{"compound": "Bi2Sb2Se3Te3", "space_group": "C2/m", "method": "r2SCAN+D3(BJ)", "mean nearest-neighbour (NN) distance of antimony for a coordination number of 6 [angstrom]": 2.996, "mean nearest-neighbour (NN) distance of bismuth for a coordination number of 6 [angstrom]": 3.050}
{"compound": "monoclinic Ge2BiSbTe5", "space_group": "No. 8", "method": "PBEsol", "mean nearest-neighbour (NN) distance of antimony for a coordination number of 6 [angstrom]": 3.045, "mean nearest-neighbour (NN) distance of bismuth for a coordination number of 6 [angstrom]": 3.090}